Simulation summary

α-alumina (R-3c, No. 167), Mg–C defect pair (Mg_Al–C_Al), charge -1, spin 1/2, about C1 symmetry, nucleus: Al with 6 O at 1.76 to 2.08 Å, 2.9 Å from the atom with the most spin by r²SCAN on HSE06 geometries (remark: the isotropic part lacks core polarization) -> ²⁷Al isotropic hyperfine coupling constant 15.0 MHz, ²⁷Al dipolar hyperfine coupling b (A∥ = a_iso + 2b) 1.56 MHz
wurtzite aluminum nitride, Al-site Fe (Fe_Al), charge 0, spin 5/2, about C3v symmetry, nucleus: Al with 4 N at 1.88 to 1.90 Å, 3.09 Å from the atom with the most spin, mean of 3 alike by PBEsol on HSE06 geometries (remark: the isotropic part lacks core polarization) -> ²⁷Al isotropic hyperfine coupling constant 2.46 MHz, ²⁷Al dipolar hyperfine coupling b (A∥ = a_iso + 2b) 0.74 MHz